Calculated properties

We ran r2SCAN on InB2Sb3 (space group Fmm2, No. 42) (remark: doubtful) and found that its density of states N(E) averaged over approximately EF ± 0.2 eV is 0.348 states/eV per atom. We ran PBEsol on CuAgZr2Si4 (space group P-4m2, No. 115) (-0.5% uniaxial strain along [110]) and found that its density of states N(E) averaged over approximately EF ± 0.2 eV is 0.394 states/eV per atom, its strain energy is 0.294 meV/atom and its uniaxial normal stress (compression negative) is -1.264 GPa. When a freestanding sheet of VTe2 (vanadium ditelluride) (on the lattice of CrTe2) is calculated with WC (remark: doubtful), the density of states N(E) averaged over approximately EF ± 0.2 eV is 0.614 states/eV per atom and the spin polarisation in the vicinity of the Fermi level is 10.44 %. When SnHfCd2O6 (space group I4/m, No. 87) is calculated with MACE-MPA-0 (machine-learned potential), the heat of formation is -2.0 eV/atom. When 10H-silicon carbide (space group P3m1, No. 156) (+3.6% uniaxial strain along [1-100]) is calculated with HSE06@PBE, the calculated lowest direct bandgap is 4.022 eV. In experiments on unstrained SiC (3C, F-43m), the smallest direct gap is 6.0 eV (298 K). When SnZr2Ba3O9 (space group P-3m1, No. 164) is calculated with PBE, the calculated density is 6.362 g/cc, the mean nearest-neighbour distance is 2.276 angstrom, the length of lattice vector a is 5.953 angstrom, the lattice constant c is 7.291 angstrom and the average Sn-site bond length (6 nearest neighbors) is 2.097 angstrom. When ordered Hg0.5Zn0.5S (space group R3m, No. 160) (at 2 GPa) is calculated with PBEsol, the calculated band gap is 0.3 eV. When Al8Co2MgCa (space group Cmmm, No. 65) (-1% biaxial strain in the (001) plane) is calculated with PET-OMat-S (machine-learned potential), the volume is 18 Å3/atom.